Calculations on O vacancy near the amorphous La2O3/amorphous SiO2 interface (d = 1.8 Å from interface 1 into a-La2O3, local coordination 4 × La) with HISS (remark: one site in one model; shallow levels aren't counted; the defect moves or rebonds away from this site; a lower structure may be missing) yield a q(EF = E_VBM), a-La2O3 of 2 e and a stable defect charge for the Fermi level at the bottom of the conduction band of amorphous La2O3 of 0.00 e.